Calculated properties

We ran HSE06 on r²SCAN geometries on a Ga atom (bonded to 4 O at 1.83 to 1.87 Å) (the highest in coupling of 3 such) in amorphous gallium zinc oxide with an atomic Ga:Zn ratio of 5:1 (quenched structure 4, no defects) (remark: such values missed their lab check; a learned potential made the glass) and found that its ⁷¹Ga NMR quadrupolar coupling parameter C_Q is 14.9 MHz.
When AlN:Se (P63mc, [Se] = 1.3×10²¹ cm⁻³, 2.78% of N sites) (periodic array of neutral dopants, at the undoped r2SCAN lattice, site symmetry m) is calculated with r²SCAN (remark: not checked against measurements), the average relative change in lattice parameter for an unconstrained cell is 0.812 %, the (c − c₀)/c₀ expected on cell optimisation is 1.019 %, the linear strain transverse to c on releasing the cell constraint is 0.708 %, the linear lattice strain per unit dopant concentration is 6.08 Å3 and the calculated Eg(strained) − Eg(unstrained) for the dopant-induced lattice strain alone is -0.207 eV.
When an O atom (bonded to 3 Ga; 3.11 Å from the defect) at an O vacancy (charge +2; the missing O was bonded to 2 Ga and 1 Zn; nearest metals Zn at 1.9 Å, Ga at 1.9 Å, Ga at 3.0 Å, Zn at 3.3 Å and Ga at 3.5 Å) in amorphous gallium zinc oxide with an atomic Ga:Zn ratio of 2:1 is calculated with r²SCAN (remark: such values missed their lab check; a learned potential made the glass), the ¹⁷O quadrupolar coupling constant C_Q is 4.59 MHz and the asymmetry parameter η of the electric field gradient tensor is 0.61.
We ran harmonic transition-state theory on optB88-vdW//rev-vdW-DF2 on the reaction Rh(EtCp)(cod)* → Rh(cod)* + (EtCp)* on Rh(111) precovered with 5.7 CO per nm² (1.57 nm² cell, cod: 1,5-cyclooctadiene) (remark: the same calculation in rev-vdW-DF2 missed its lab check on clean surfaces' barriers; the saddle is mainly another motion than the bond's breaking; may be too fast, as any rise to the separated fragments isn't counted) and found that its log₁₀ of the forward rate constant kf (s⁻¹) at 200 °C is 9.2, its log₁₀ of the forward rate constant kf (s⁻¹) at 300 °C is 9.7 and its log₁₀ of the forward rate constant kf (s⁻¹) at 400 °C is 10.1.
We ran r²SCAN + harmonic transition-state theory on S_i diffusion in tetragonal tantalum in P4_2/mnm (∥ [001] (fastest axis), P_S2 = 1 bar, hypothetical dilute solid solution with no compound formed) (remark: not checked against measurements; beyond the dilute limit, so only a formal value) and found that its log10 P (permeability in atoms/m/s, T = 100 °C) is 18.7, its log10 P (permeability in atoms/m/s, T = 400 °C) is 17.8 and its log10 P (permeability in atoms/m/s, T = 800 °C) is 17.5.
We ran r²SCAN on the recoil ejection of Cl from the surface of rearranged form of bare monoclinic HfO2(001), then modified (added HCl: 0.9 per nm²) (Cl recoil perpendicular to and away from the surface, site 0.86 Å below the outermost atom, 2 Cl–Hf surface bonds, cell area 1.06 nm², 0 K) (remark: not checked against measurements) and found that its E_removal (neutral Cl to infinite separation, unrelaxed) is 5.91 eV.
We ran r²SCAN+rVV10 on r²SCAN geometries on the recoil ejection of F from the surface of GaN(10-10) with every top-layer Ga capped by one F and every top-layer N capped by one H (fluorine at the very top of the slab, attached through 1 F–Ga bond, recoiling perpendicularly outward, 0 K, 0.99 nm² cell) (remark: not checked against measurements) and found that its E_removal (neutral F to infinite separation, unrelaxed) is 5.78 eV.
When La,V-codoped polar orthorhombic ZrO2 (Pca2₁) with 3.12% La and 3.12% V on the cation sites (zero stress, one Zr30LaVO64 SQS supercell, coherent switching path through the t-phase) is calculated with r²SCAN+rVV10, the transition-state volume per cation is 34.39 Å3 and the calculated energy band gap (at the transition state) is 2.49 eV.
When an In atom (bonded to 5 O; to 6 O without the defect; 1.89 Å from the defect) at an O vacancy (charge 0; the missing O was bonded to 2 In and 2 Ga; nearest metals Ga at 1.3 Å, In at 1.9 Å, In at 2.2 Å, Ga at 2.6 Å and Ga at 3.6 Å) in amorphous In-Ga oxide (In:Ga = 1:1) is calculated with HSE06 on r²SCAN geometries (remark: such values missed their lab check, which had only other elements; a learned potential made the glass), the nuclear quadrupole interaction constant C_Q(¹¹⁵In) is 237 MHz.
We ran DD-RSH-CAM on a C_i center in cubic MgZn3Se4 in P-43m (atomically ordered alloy) (remark: a lower state may be missing; this method missed its lab check on levels) and found that its zero-phonon line (ZPL) for electron capture at q = +1 is 1.72 eV and its relaxation energy for electron capture in charge state +1 is 2.20 eV.
We ran r²SCAN+rVV10 on a single Cu adatom at a close-packed step of V(110) (remark: the program warned about an electronic state) and found that its adatom energy at the step bottom relative to the terrace is -0.225 eV.
We ran LDA on monolayer MgCl2 sliding on monolayer HfS2 from the antiparallel AbC AcB to the antiparallel AbC BaC configuration (sites labeled bottom to top, uppercase for anions and lowercase for cations, strained to the same lattice parameter) (remark: not checked against measurements) and found that its theoretical interlayer shear strength, sliding out of AbC AcB stacking is 307 MPa.
When a surface F atom (bonded to Zn, and to Al of the adsorbate; 0.1 Å below the adsorbate-free surface's top heavy atom) beside reacted AlMe2Cl (split into C2H6Al (on F, O and Zn) and Cl (on Zn)) on fluorinated hexagonal (wurtzite) ZnO(10-10) with a surface F density of 11.9 nm⁻² (θ = 0.75 nm⁻²) is calculated with r²SCAN+rVV10 (remark: the surface is metastable, as it has a lower form; other products may be lower), the length of the F–Zn bond is 1.94 angstrom and the F–Al bond length to the adsorbate is 1.73 angstrom.
When a free-standing (001) slab of polar orthorhombic (Pca21) ZrO2 with 6 cation layers (polar axis along c, under +1.5% biaxial strain, 1 OH⁻ adsorbed on the positive surface and 1 H⁺ on the negative surface per 27 Å² cell) is calculated with r²SCAN on r²SCAN+rVV10 geometries (remark: not checked against measurements; rough, as the bare film leaves this phase), the ΔE_rxn per pair of charges added to the faces (clean-slab reference, H2O consumed, exothermic if negative) is -0.811 eV.
We ran r²SCAN+rVV10 on the reaction B-O + HCl → B-Cl + H-O of one molecule with one B-O bond in borosilicate glass with four B to 15 Si (modelled as Si30B8O72) (at one 1.37 Å bond picked for a low product, with the attacked B bonded to 3 O, and the leaving O to 2 B at an angle of 130° to the bond, in the product) (remark: the glass is a bond-switching model) and found that its distance of the departing oxygen atom from the attacked boron atom is 4.01 angstrom, its B···Cl separation of the attacked centre and the guest molecule's Cl is 1.77 angstrom, its Cl(molecule)–H(transferred) distance is 3.68 angstrom and its d(O_leaving–H_transferred) is 0.97 angstrom.
When an O atom (bonded to 3 In; 3.99 Å from the defect) at an O vacancy (charge +2; the missing O was bonded to 3 In; nearest metals In at 2.0 Å, In at 2.3 Å, Zn at 3.3 Å, In at 3.3 Å and In at 3.6 Å) in amorphous indium zinc oxide with an atomic In:Zn ratio of 2:1 is calculated with LAK on r²SCAN geometries (remark: such values missed their lab check; a learned potential made the glass; the structure isn't a minimum in HSE06; includes a lasting rearrangement of the glass), the ¹⁷O quadrupolar coupling constant C_Q is 4.55 MHz.
When a Tc-on-Ga substitution in GaAs (charge 0, atom: Ga with 4 As at 2.45 to 2.47 Å, 4.0 Å from the defect) is calculated with r²SCAN, the ground-state Bader charge of Ga is 0.65 e and the change in Ga Bader charge relative to the perfect crystal is -0.02 e.
When C on O's site with added H near the interface of amorphous Al2O3 on amorphous InGaZn4O7 (6.6 Å into the amorphous InGaZn4O7 from interface 1) is calculated with HSE06 (remark: one site in one model; the glass itself may hold the carrier; the passivant doesn't stay bonded at the defect; includes a wider rearrangement of the stack; this method missed its lab check), the (+3/-1) charge transition level above the VBM of amorphous InGaZn4O7 is 2.41 eV.
We ran r²SCAN on the Ti_Al-H_i pair in cubic ruthenium aluminide in Pm-3m (structure type: CsCl, supercell size: 108 sites) (remark: not checked against measurements; only an order of magnitude, with no vibrational entropy) and found that its common logarithm of the equilibrium pair formation constant at 100 °C (pairs over the product of unbound solutes, each normalised per host atom, at infinite dilution) is 2.6 and its common logarithm of the equilibrium pair formation constant at 400 °C (pairs over the product of unbound solutes, each normalised per host atom, at infinite dilution) is 1.8.
When a Ga atom (bonded to 5 O; to 4 O without the defect; 2.80 Å from the defect) at an O vacancy holding two H (charge 0; as two H on metals; the missing O was bonded to 2 In and 2 Ga; nearest metals In at 1.9 Å, Ga at 2.1 Å, In at 2.1 Å, Ga at 2.9 Å and Ga at 3.4 Å) in amorphous indium gallium oxide with an atomic In:Ga ratio of 2:1 is calculated with HSE06 on r²SCAN geometries (remark: such values missed their lab check; a learned potential made the glass; includes a lasting rearrangement of the glass), the ⁷¹Ga NMR quadrupolar coupling parameter C_Q is 30.3 MHz.
When the (Li_Al + Ca_Al) complex in aluminum nitride (minimum-energy configuration at every charge state) is calculated with HSE06 (remark: the pair may not be bound; not checked against measurements), the ΔE_form at ε_vol = -1.5% (hydrostatic), q = -3, EF at VBM is 314 meV, the ΔE_form at ε_vol = +1.5% (hydrostatic), q = -3, EF at VBM is -322 meV, the strain-induced shift in formation energy under -2% in-plane biaxial strain on (001), q = -3, EF = E_VBM is 1329 meV, the strain-induced shift in formation energy under +2% in-plane biaxial strain on (001), q = -3, EF = E_VBM is -1497 meV, the formation energy at -1% strain under [100] uniaxial stress relative to the unstrained crystal, charge state -3, energetically most favourable orientation, Fermi level at the valence band maximum is 255 meV and the formation energy at +1% strain under [100] uniaxial stress relative to the unstrained crystal, charge state -3, energetically most favourable orientation, Fermi level at the valence band maximum is -271 meV.
When a Ga atom (neighbours O at 1.84, 1.87 and 1.88 Å; H at 1.55 Å; nearest metal Zn at 3.04 Å; 1.55 Å from the defect) at interstitial H (charge -1; as H on metal; nearest metals Ga at 1.6 Å, Zn at 1.9 Å, Zn at 3.1 Å, In at 3.2 Å and In at 3.3 Å) in amorphous In-Ga-Zn oxide (In:Ga:Zn = 2:1:3) is calculated with r²SCAN (remark: not checked against measurements; a learned potential made the glass; usually not the lowest form at this charge; includes a lasting rearrangement of the glass; without the cell's charged background, about 0.2 eV higher per unit of positive charge; with the core hole its sign may differ), the Ga 1s XPS binding energy shift (initial-state approximation) referenced to the mean of all Ga sites in the defect-free film is 0.00 eV and the initial-state ΔBE(Ga 1s) vs. the same atom without the defect is 0.16 eV.
We ran HSE06 on a Ru_Al center in α-alumina (charge +2, spin 3/2, about C3 symmetry, nucleus: O with 3 Al at 1.91 to 2.08 Å and 1 Ru at 1.96 Å, 1.96 Å from the atom with the most spin, mean of 3 alike) and found that its ¹⁷O Fermi contact term is -1.88 MHz, its ¹⁷O anisotropic hfi parameter (A∥ − a)/2 is 2.73 MHz, its ¹⁷O quadrupole coupling constant is -3.60 MHz, its ηQ is 0.84, its net unpaired spin inside the atomic Voronoi polyhedron is 0.070 electrons and its site-projected net spin of s character (PAW sphere) is 0.001 electrons.
When the band of the bend of CH bonded to two C (mixed with the bend of CH bonded to two C and Ru; bend of CH bonded to two C and Cu; one mode per cell) at the reacting site after the step RuCp2 → Ru(C5H5)* + C5H5* on clean Cu(111) surface (computational cell 0.9 nm² in area) is calculated with rev-vdW-DF2 (remark: not checked against measurements; the product may have lower forms), the per-cell infrared absorption intensity for light polarized normal to the surface is 0.2 km/mol.
When the second transition state in the aqueous cleavage of the Si-Ge bond of SiH(OH)2-GeH3 (a cluster model of SiGe) by F⁻ with NH4⁺ (3 further explicit waters, etchant at 1 mol/L, its parts already together, associative path; at this point: Si-Ge breaks) is calculated with B3LYP-D4/C-PCM, the d(Si–Ge) for the bond to the leaving group is 3.049 angstrom and the abs(ν_imag) is 99 cm-1.
We ran CCSD(T)//ωB97X-D3(BJ) on the gas-phase dissociative electron attachment e⁻ + SnEtCl3 → SnCl3 + C2H5⁻ (remark: not checked against measurements) and found that its thermodynamic threshold energy at 0 K is 3.08 eV.
We ran RPBE on r²SCAN geometries on Ge migration by the interstitial mechanism in NiSi2 in Fm-3m (remark: not checked against measurements) and found that its barrier to long-range 3D migration is 0.97 eV and its formation energy of the highest transition state for Ge migration, referenced to bulk Ge is 4.89 eV.
We ran PBE0-D3(BJ)/SMD//B3LYP-D4 on the aqueous cleavage of the Si-H bond of Si(OSiH3)(SiH3)2-H (a cluster model of silicon's native oxide) by acid hydrolysis with H3O⁺ (3 further explicit waters, etchant at 1 mol/L, direct path with no adduct) (remark: this method missed its lab check; probably too high, as the hydronium must stay beside the bond) and found that its free energy of the pre-reaction complex with respect to the isolated reactants at 25 °C is 37.4 kJ mol⁻¹ and its relative free energy of the product complex (PC) at 25 °C, with the sum of the isolated reactants set to zero is -20.1 kJ mol⁻¹.
We ran r²SCAN-D4/SMD//B3LYP-D4 with 12 explicit outer waters on the aqueous equilibrium [Te(C3H2O4)(OH)5]⁻ + C3H4O4 ⇌ [TeO(C3H3O4)2(OH)3]⁻ + H2O (ligand, in any protonation state: malonate) (remark: not checked against measurements, and ωB97M-V/SMD's mean absolute error on binding constants is 2.5 log units) and found that its logarithmic equilibrium constant log K at 25 °C is -3.9.
When an O vacancy near an interface of the ZrO2/SiO2/Si(001) stack (0.4 Å into the amorphous SiO2 from interface 3, the second interface of SiO2 with ZrO2, at a site bonded to 1 Si + 2 Zr, Fermi level at the VBM of Si, against O2 molecules) is calculated with HSE06 (remark: one site in one model; not converged with the cell's size; not checked against measurements), the defect formation energy in charge state +1 is 6.41 eV.
We ran PBEsol + harmonic transition-state theory on rescaled r²SCAN geometries and vibrations on Cl_i diffusion in hexagonal tantalum disilicide in P6_222 (parallel to the (001) plane, where diffusion is fastest, p(Cl2) = 1 bar, dilute limit, compound formation neglected) (remark: not checked against measurements; one saddle of the network is mostly a move of host atoms, with an assumed prefactor) and found that its log10 P (permeability in atoms/m/s, T = 100 °C) is -79.7, its log10 P (permeability in atoms/m/s, T = 400 °C) is -36.3 and its log10 P (permeability in atoms/m/s, T = 800 °C) is -16.1.
We ran r²SCAN+rVV10//rev-vdW-DF2 on the reaction ZrCpCl2* + AlH3Cl* → ZrHCpCl2* + AlH2Cl* on Al-terminated D023-ZrAl3(110) (remark: this method puts whole depositions too far uphill) and found that its energy change of the surface reaction, each species adsorbed on its own is -0.55 eV.